DFT results

## α-cristobalite SiO2(101) at a hydroxyl coverage of 4.9 nm⁻² (one OH per silanol Si), reaction O-SiHCl2* + H2O → O-SiCl2(OH)* + H2 (co-reactant's ligand exchange; following O-H* + SiHCl3 → O-SiHCl2* + HCl; the grafted Si is bonded to one O of the surface), lateral cell size 1.63 nm²
r2SCAN+rVV10 results
pre-reaction HOMO level of the slab relative to E_vac: -8.08 eV
position of the initial slab's lowest empty electronic state relative to E_vac: -1.37 eV
μz(TS) − μz(initial surface) per cell with z pointing out of the surface: -0.67 e Å

## β-Si3N4(0001) functionalized with 6.0 NH2 and 6.0 NH per square nanometer, reaction N-H* + Ge(NMe2)4 → N-Ge(NMe2)3* + HNMe2 (first ligand exchange), lateral cell size 1.50 nm²
r2SCAN+rVV10 results
pre-reaction HOMO level of the slab relative to E_vac: -4.24 eV
position of the initial slab's lowest empty electronic state relative to E_vac: -0.54 eV
μz(TS) − μz(initial surface) per cell with z pointing out of the surface: -0.03 e Å

## Si(110) with a monolayer of H (one on each outermost Si atom), etch step (*Si)(*SiH)2Si(OH) + H2O(g) + NH3(g) → (*SiH)2Si(OH)2 + *SiH + NH3(g) (H2O breaking the Si-Si back bond, with NH3 as the proton's relay), 1.25 nm² slab model
r2SCAN+rVV10 results
remark: its k-points omit Γ, so the gap may be too wide
E_HOMO (slab, before reaction, vs. vacuum): -5.38 eV
lowest unoccupied orbital energy of the initial slab on the absolute vacuum scale: -3.31 eV
top of the slab's occupied states relative to vacuum at the end of the step, with any evolved gas removed: -5.19 eV
lowest unoccupied energy level of the slab relative to vacuum after the reaction step and removal of any gaseous product: -3.09 eV

## Ge(100)-(2×1), with one H on each dimer atom, etch step (*Ge)2(*GeH)GeBr + H2O(g) → (*Ge)2GeBr(OH) + *GeH2 (H2O breaking the Ge-Ge dimer bond), 1.28 nm² cell
r2SCAN+rVV10 results
remark: its k-points omit Γ, so the gap may be too wide
E_HOMO (slab, before reaction, vs. vacuum): -5.21 eV
lowest unoccupied orbital energy of the initial slab on the absolute vacuum scale: -3.82 eV